With DFT (LDA), we obtain for a Ga-on-Hg substitution in mercuric selenide in No. 136 (substitution level 1/16) (remark: doubtful: it includes the strain energy of another functional's geometry) a ΔE$_{sub}$ of -0.2 eV. With DFT-PBEsol, we obtain for a N-on-O substitution (next to 2 Al and 2 Ga) in CuGa$_3$Al$_2$O$_8$ in No. 44 (substitution level 1/16) a ΔE$_{sub}$ of 2.7 eV. With DFT-PBEsol, we obtain for a Co-on-Cr substitution in CrAu$_6$In in No. 123 (substitution level 1/4) (remark: not the ground state) a ΔE$_{sub}$ of 0.5 eV. With DFT (LDA), we obtain for a N-on-O substitution (site 6 of 7) in K$_3$Na$_3$Nb$_8$P$_5$O$_{35}$ in No. 155 (substitution level 1/35) (remark: doubtful: it includes the strain energy of another functional's geometry) a ΔE$_{sub}$ of 3.1 eV. With DFT-HSE06, we obtain for a K-on-Sr substitution in SrAuP in No. 198 (substitution level 1/8) (remark: doubtful: it includes the strain energy of another functional's geometry) a ΔE$_{sub}$ of 2.0 eV. Calculations on a Lu-on-vanadium substitution (12-fold site) in V$_5$Se$_4$ in No. 87 (substitution level 1/15) with DFT-r2SCAN yield a ΔE$_{sub}$ of 1.1 eV. Calculations on a Mo-on-Zr substitution in 1T-zirconium(IV) telluride in No. 164 (substitution level 1/9) with PET-OMat-S (machine-learned potential) (remark: doubtful: it includes the strain energy of another functional's geometry) yield a ΔE$_{sub}$ of 2.9 eV. With DFT-r2SCAN, we obtain for Li substituting for Ag in AgAu2InSb2 in P-4m2 (1 in 4) a ΔE$_{sub}$ of -1.6 eV. Calculations on a Re-on-Mn substitution in Y$_2$MnNi$_4$P$_3$ in No. 115 (substitution level 1/4) with DFT-HSE06 yield a ΔE$_{sub}$ of 1.7 eV. Calculations on a Ca-on-Ba substitution (site 2 of 2) in BaGaGe in No. 194 (substitution level 1/12) with DFT-HSE06 yield a ΔE$_{sub}$ of 0.4 eV. With PET-OMat-S (machine-learned potential), we obtain for Au substituting for Ag (site 2 of 2) in Ag2CuPTe4 in I-4 (1 in 8) a ΔE$_{sub}$ of 0.1 eV. With DFT-HSE06, we obtain for a Zn-on-Pt substitution in ThPt$_4$Ge$_{12}$ in No. 204 (substitution level 1/8) a ΔE$_{sub}$ of 2.2 eV. Calculations on Cu substituting for Al (site 2 of 2) in SrAl4O7 in C2/c (1 in 16) with BEEF-vdW (remark: doubtful: it includes the strain energy of another functional's geometry) yield a ΔE$_{sub}$ of 8.1 eV. With DFT-HSE06, we obtain for a Bi-on-Pb substitution (next to 6 Te) in ordered PbS$_{0.2}$Te$_{0.8}$ in No. 12 (substitution level 1/15) a ΔE$_{sub}$ of 1.2 eV. With r²SCAN+SOC, we obtain for a Ga-on-Ge substitution (site 2 of 2) in Mo$_{12}$PtGe$_3$ in No. 47 (substitution level 1/6) (remark: doubtful: it includes the strain energy of another functional's geometry) a ΔE$_{sub}$ of -0.1 eV. Calculations on a Fe-on-Co substitution (next to 5 Si and 3 V) in VCo$_2$Si$_3$ in No. 160 (substitution level 1/8) with r²SCAN+rVV10 yield a ΔE$_{sub}$ of 0.8 eV. With DFT-PBEsol, we obtain for an Au-on-Hg substitution (site 2 of 2) in SnHg$_3$Se$_4$ in No. 121 (substitution level 1/12) a ΔE$_{sub}$ of 0.4 eV. With PET-OMat-S (machine-learned potential), we obtain for a Sc-on-Ag substitution in chalcopyrite AGS (substitution level 1/16) a ΔE$_{sub}$ of -1.9 eV. Calculations on a Cl-on-Te substitution in Cu$_2$CdSnSe$_2$Te$_2$ in No. 42 (substitution level 1/8) with DFT-r2SCAN yield a ΔE$_{sub}$ of -0.5 eV. With DFT-HSE06, we obtain for a Zr-on-Ta substitution in TaMo$_3$ in No. 129 (substitution level 1/8) a ΔE$_{sub}$ of 0.6 eV. Calculations on a Mo-on-Ti substitution in L12 titanium trialuminide (substitution level 1/8) with optPBE-vdW (remark: doubtful) yield a ΔE$_{sub}$ of 1.2 eV. Calculations on Ag substituting for Zn in Sr4Zn2AlSi5 in P-6m2 (1 in 6) with r²SCAN+SOC (remark: doubtful: it includes the strain energy of another functional's geometry) yield a ΔE$_{sub}$ of 0.4 eV. Calculations on a Sn-on-Al substitution in LaAg$_3$Al in No. 107 (substitution level 1/5) with DFT-r2SCAN yield a ΔE$_{sub}$ of -0.5 eV. With PET-OMat-S (machine-learned potential), we obtain for a Re-on-Li substitution in lithium niobite (LiNbO$_2$) (substitution level 1/8) a ΔE$_{sub}$ of 8.3 eV.